First-principles data

Compound & Symmetry & Case & Functional & Remark & Result \\
\hline
AsS & Pbcn & (021) surface & r²SCAN+rVV10 & may be polar & surface energy 0.36 J/m² \\
Ba₂AlNbO₆ (barium aluminum niobate) & No. 225 & - & HSE06 & - & computed band gap 4.49 eV \\